DFT results

r2SCAN+rVV10 gives the reaction I* + H* → HI(g) (recombinative desorption) at two top atoms that surface each other across a trough (Si-I and Si-H) on otherwise H-covered Si(110) (1.25 nm² cell) a zero-point vibrational energy (ZPVE) correction to the reaction energy for forming the separated products of -0.10 eV. PBEsol predicts that w-Zn0.67Mg0.33O with Na at 4.17% of the metal sites and charge-balancing vacancies at 2.08% of the O sites (fully relaxed, single Zn30Mg16Na2O47 SQS, single domain) (remark: the same calculation in r2SCAN+rVV10 missed its lab check) has a piezoelectric coefficient d33 of 17.8 pm/V, a piezoelectric coefficient d31 of -7.8 pm/V, a piezoelectric coefficient d15 of -11.7 pm/V and a d33,f (clamped film, along c) of 8.94 pm/V. r2SCAN+rVV10//rev-vdW-DF2 gives the CH3 adsorbate on the silicon-terminated (111) face of CoSi2 already covered by 16.1 additional silicon atoms per square nanometer (1.12 nm² of surface per periodic cell) (remark: the same calculation in rev-vdW-DF2 missed its lab check on clean surfaces) an adsorption energy E_ads (negative = bound) of -2.76 eV and a shift in adsorption energy vs. the clean surface (positive if weaker) of -0.43 eV. optB88-vdW//rev-vdW-DF2 predicts that the CH2C adsorbate on Ru(0001) (remark: the same calculation in rev-vdW-DF2 missed its lab check) has a formation energy referenced to gas-phase CH4 and H2 of 1.38 eV.